{"formula": "OH-terminated amorphous Al2O3 (7.2 OH nm⁻²)", "case": "reaction [C4H10N]* + MoO2Cl2 → Cl* + [C4H10N]MoO2Cl at a full inhibitor layer of butylamine (bound by BuNH2 + OH* → C4H10N* + H2O; 3.6 per nm²), cell footprint 1.11 nm², gas pressure set to 10 Pa", "xc": "transition-state theory on ωB97M-V//r2SCAN+rVV10", "remark": "not checked against measurements; from a constrained structure, not a true saddle; one patch of a glass that a learned potential made; the slab has a lower form; with estimated vibrations", "log10 of the surface reaction rate constant relative to the adsorbed state, k in s⁻¹, T = 400 °C": 1.9}
{"formula": "amorphous Ga2O3", "case": "O atom (bonded to 3 Ga; 3.75 Å from the defect) at an O vacancy holding two H (charge 0; as two H on metals; the missing O was bonded to 3 Ga; nearest metals Ga at 1.7 Å, Ga at 1.9 Å, Ga at 2.1 Å, Ga at 2.9 Å and Ga at 3.2 Å)", "xc": "DFT-r2SCAN", "remark": "such values missed their lab check; a learned potential made the glass", "electric quadrupole coupling constant C_Q of the O-17 nucleus [MHz]": 7.39, "EFG asymmetry parameter η": 0.33}
{"formula": "gaseous Mo(CO)5(PF3)", "case": "name: pentacarbonyl(trifluorophosphine)molybdenum", "xc": "ωB97X-D3(BJ)", "Mo–C distance (center to ligand) [Å]": 2.054, "Mo–P interatomic distance [Å]": 2.339, "minimum C-Mo-C angle [degrees]": 90, "largest carbon–molybdenum–carbon bond angle [degrees]": 180, "minimum bond angle θ(C–Mo–P) [degrees]": 89, "widest C–Mo–P angle [degrees]": 179}
{"formula": "ScAl", "sg": "Pm-3m", "case": "substitutional Al on the Sc sublattice paired with a single Sc vacancy", "xc": "DFT-PBEsol", "remark": "the same calculation in r2SCAN missed its lab check on diffusion in compounds", "barrier height for migration [eV]": 1.65, "Ea of diffusion including the defect formation energy, stoichiometric compound at 300 °C [eV]": 3.18, "migration energy referenced to the lowest-energy metastable state on the migration path [eV]": 1.46}
{"formula": "surface-fluorinated wurtzite ZnO(10-10), θ(F) = 11.9 nm⁻²", "case": "ligand transfer F* + TiCl4 → Cl* + TiFCl3, which hands Cl to a top Zn atom (originally bonded to 4 F and 1 O), 1.34 nm² surface cell", "xc": "RPBE//r2SCAN+rVV10", "remark": "r2SCAN+rVV10 missed its lab check on barriers; a higher saddle may lie on the way; a lower path may exist; the barrier may be largely the molecule's release from another site; the saddle covers only part of the step; the surface is metastable, as it has a lower form", "ETS relative to the separated reactants [eV]": 0.95, "backward barrier from an intermediate [eV]": 0.66}
{"formula": "OH-terminated amorphous TiO2 (4.1 OH nm⁻²)", "case": "reaction O-[C3H9Si]* + MoO2Cl2 → O-MoOCl2(O[C3H9Si])* at a full inhibitor layer of (dimethylamino)trimethylsilane (bound by SiMe3(NMe2) + H* → SiC3H9* + C2H7N; 3.4 per nm²), less one molecule per cell,, cell footprint 1.46 nm², gas pressure set to 10 Pa", "xc": "transition-state theory on HSE06-D3(BJ)//r2SCAN+rVV10", "remark": "not checked against measurements; one patch of a glass that a learned potential made; the product can fall back, so it assumes a further step that takes 1 s; with estimated vibrations", "lg(r_net / s⁻¹) per site, competing pathways excluded, T = 250 °C": -8.7, "lg(r_net / s⁻¹) per site, competing pathways excluded, T = 400 °C": -7.6, "lg(r_net / s⁻¹) per site, competing pathways excluded, T = 550 °C": -8.7}
{"formula": "clean Ru(0001)", "case": "surface Ru atom (bonded to 9 Ru, and to N of the adsorbate; 0.1 Å above the adsorbate-free surface's top heavy atom) beside reacted SiH2(NMe2)2 (split into C4H13N2Si (on Ru) and H (on Ru)), surface concentration Γ = 0.99 nm⁻²", "xc": "PBEsol ΔSCF on r2SCAN+rVV10 geometries", "remark": "its lab check passed, but had no case like this; other products may be lower", "Ru 3d5/2 BE (vs. EF, one-point calibration to experiment) [eV]": 279.87, "ΔEB(Ru 3d5/2) relative to the substrate line [eV]": -0.12}
{"formula": "the reaction Ta(CH3)2NCl2* + H* → Ta(CH3)NCl2* + CH4* on N-terminated ε-TaN(10-11)", "xc": "harmonic transition-state theory on r2SCAN+rVV10//rev-vdW-DF2", "remark": "the same calculation in rev-vdW-DF2 missed its lab check on barriers; a lower path, on which other bonds change too, may exist; a much lower path may exist", "log₁₀(k1/s⁻¹), forward step, per site with θ = 1 for each adsorbed reactant, T = 200 °C": -7.1, "log₁₀(k1/s⁻¹), forward step, per site with θ = 1 for each adsorbed reactant, T = 300 °C": -3.5, "log₁₀(k1/s⁻¹), forward step, per site with θ = 1 for each adsorbed reactant, T = 400 °C": -1.0, "log10 of the reverse reaction rate per site in s⁻¹ at unit coverages and 300 °C": -5.9}